Simulation summary

Li2GeS3 (Cc)
functional: r2SCAN meta-GGA
optical dielectric constant calculated with r2SCAN: 4.41

Ag3SnTe3 (R-3, No. 148), (2-1-13) surface plane
functional: r2SCAN meta-GGA
work function φ: 5.04 eV

F6HfMg (R-3, No. 148)
functional: r2SCAN meta-GGA
cell volume per atom: 15.0 Å³/atom

Sr3Al2Ge2 (Immm)
functional: r²SCAN, from the optical spectrum
Drude plasma energy ħω_p: 2.32 eV

CaGdO2 (R-3m, No. 166), (10-14) surface plane
functional: r2SCAN meta-GGA
surface energy per unit area: 0.78 J/m²

Bi3O5 (C2/m)
functional: r2SCAN meta-GGA
crystal density: 9.04 g/cm3
energy relative to the most stable decomposition products: 70 meV/atom
E_coh: 3.76 eV/atom
electronic DOS g(E_F): 0.10 per eV per atom

CuS3TiTl (Cmc2_1, No. 36)
functional: r²SCAN+rVV10
net magnetic moment μ: 0.00 μ_B/atom

C2N2 (cyanogen) (Pbca, No. 61), (102) surface plane
functional: r2SCAN meta-GGA
surface energy per unit area: 0.05 J/m²

BNiSe3 (C2/m, No. 12)
functional: r²SCAN+rVV10
cell volume per atom: 18.0 Å³/atom

Br2Ca6IN3 (P-3m1, No. 164)
functional: DD-RSH-CAM with spin-orbit coupling
calculated VBM–CBM gap: 3.89 eV

In5Bi3 (I4/mcm)
functional: DFT (PBEsol)
cell volume per atom: 27.9 Å³/atom

GaGeO3 (P-31m, No. 162)
functional: r²SCAN with the gap of HSE06, with independent particles
highest principal refractive index n_max (532 nm): 1.96